{"formula": "Ta-Cu-Ir-Al compound TaCuIrAl", "sg": "Pmmm, #47", "xc": "GGA-PBEsol", "ΔH_f [eV per atom]": -0.28}